Calculated properties

GGA-PBEsol predicts that V2CGe MAX phase has a density of electronic states g(E) within roughly 0.2 eV on either side of the Fermi level of 0.658 states/eV per atom.
r²SCAN gives ScAsS3Se in P1, no. 1 a hole effective mass mh* harmonically averaged over directions of 1.709 m₀.
PET-OMat-S (machine-learned potential) predicts that BaMg2Cu2 in I4/mmm, no. 139 (uniaxial strain ∥ [001]: +1.5%, transverse dimensions constant) (remark: without LO-TO splitting) has a top zone-centre optical mode of 226 cm^-1.
HSE gives Hf4AlPb in I422, no. 97 a C33 of 234.6 GPa, a C44 of 89.40 GPa, a Hill-averaged Poisson ratio of 0.247, a speed of sound (longitudinal, polycrystalline) of 4.212 km/s, a polycrystalline shear wave velocity of 2.441 km/s and a Debye temperature from elastic constants of 289.3 K.
PET-OMat-S (machine-learned potential) gives Mo2IrRh in Pmm2, no. 25 a VRH shear modulus G of 120.8 GPa, a Young's modulus (Voigt–Reuss–Hill average) of 315.5 GPa, a Hill-averaged Poisson ratio of 0.306, a speed of sound (longitudinal, polycrystalline) of 5.635 km/s, a polycrystalline shear wave velocity of 2.978 km/s and a Debye temperature from elastic constants of 403.2 K.
HSE12s gives CoNi2Cu in P4/mmm, no. 123 (in the CoPt2Cu lattice) a theoretical energy band gap of 0.00 eV.
GGA-PBEsol predicts that CsKSe in C2/m, no. 12 (in the CsTlSe lattice) has a low-frequency dielectric constant of 6.1.
SG4 gives HgHCl in P1, no. 1 a CBM effective mass of 0.60 m₀.
GGA-PBEsol gives Pd3PtAl8 in Pm-3m, no. 221 a formation energy from the elements of -0.69 eV per atom.
PBEsol+U gives Cu3Ag3O2 in P1 a density of electronic states g(E) within roughly 0.4 eV on either side of the Fermi level of 0.252 states/eV per atom.
GGA-PBEsol predicts that SrAg5 in P6/mmm, no. 191 ((11-20) biaxial strain, ε = +1.5%) has a density of electronic states g(E) within roughly 0.2 eV on either side of the Fermi level of 0.398 states/eV per atom, an E(ε) − E(0) of 3.063 meV per atom and a mean biaxial stress (tension positive) of 1.725 GPa.
AM05 gives CdHgTe2 in R3m an atomic volume of 34.9 Å3/atom.
revPBE0 predicts that MgZn2CdTe4 in Pm has a theoretical energy band gap of 2.80 eV.
r²SCAN gives BAl2N3 in Imm2, no. 44 an ε∞ (isotropic average) of 4.467 and a polarization-averaged long-wavelength refractive index of 2.114.
r2SCAN+D4 predicts that CsNaPH in P3m1 (at 2 GPa) has an atomic volume of 24.6 Å3/atom.
MACE-MPA-0 (machine-learned potential) predicts that TaVGe in P-62m has a softest optical mode frequency at q = 0 (negative if unstable) of 83.49 cm^-1.
SevenNet-l3i5 (machine-learned potential) gives Sc2Ru3Ir in R-3m, no. 166 (remark: without LO-TO splitting) a top zone-centre optical mode of 305 cm^-1.
HSE gives Cu3AuN in Pm-3m, no. 221 a K0 of 156 GPa.
LDA (VWN) predicts that Ba2AlAsO6 in Fm-3m has a theoretical direct band gap of 0.472 eV.
HSE gives MgZn4Te4S in I-4 a theoretical energy band gap of 2.39 eV.
GGA-PBEsol predicts that IrCoAl2 in Fm-3m has an atomic volume of 12.4 Å3/atom.
HSE gives Ti3NbAl2C2 in P3m1, no. 156 a theoretical energy band gap of 0.00 eV.
MACE-MPA-0 (machine-learned potential) predicts that BaAg2PtAu in I4mm, no. 107 has an atomic volume of 24.3 Å3/atom.
GGA-PBEsol predicts that LiInGeF6 in P312, no. 149 has a C13 of 20.44 GPa, a C33 of 45.90 GPa, a C44 of 10.45 GPa, a Hill-averaged Poisson ratio of 0.333, a speed of sound (longitudinal, polycrystalline) of 3.489 km/s and a polycrystalline shear wave velocity of 1.746 km/s.